monoclinic zirconium oxide (P2<sub>1</sub>/c), Mn-for-Zr substitution, defect charge +2, electron spin 1/2, point symmetry ~C1
functional: DD-PBE0 on HSE06 geometries
remark: the ground state is unsure; may be spin-contaminated
net spin on all the Mn atoms: 2.96 electrons
net spin on all the O atoms: -2.04 electrons
net spin on all the Zr atoms: 0.08 electrons